compound & symmetry & case & theory & remark & result \\
\hline
NbN & #187 & Ir impurity, element-rich limits at μ$_{i}$ = μ$_{i}$(pure element) or where a vacancy formation energy reaches zero, other compounds neglected & DFT-r2SCAN & this method missed its lab check & equilibrium activation energy Q for diffusion via Nb vacancies in the Nb-rich limit, measured from its lowest-energy site 5.55 eV; Nb-rich equilibrium activation enthalpy of diffusion via V_N, with its most stable site as the zero of energy 6.59 eV; N-rich equilibrium activation enthalpy of diffusion via V_Nb, with its most stable site as the zero of energy 2.89 eV; equilibrium activation energy Q for diffusion via N vacancies in the N-rich limit, measured from its lowest-energy site 14.56 eV \\
NbSi2 & P6222 & dissolved Ti, rich limits set by the pure elements or spontaneous vacancies, ignoring other compounds & DFT-r2SCAN & this method missed its lab check; this route is in doubt & equilibrium activation energy Q for diffusion via Nb vacancies in the Nb-rich limit, measured from its lowest-energy site 8.66 eV; Si-rich equilibrium activation enthalpy of diffusion via V_Nb, with its most stable site as the zero of energy 7.06 eV \\
Nb$_{4}$N$_{3}$ & #139 & La impurity, element-rich limits at μ$_{i}$ = μ$_{i}$(pure element) or where a vacancy formation energy reaches zero, other compounds neglected & DFT-r2SCAN & this method missed its lab check & equilibrium activation energy Q for diffusion via Nb vacancies in the Nb-rich limit, measured from its lowest-energy site 4.86 eV; N-rich equilibrium activation enthalpy of diffusion via V_Nb, with its most stable site as the zero of energy 3.23 eV \\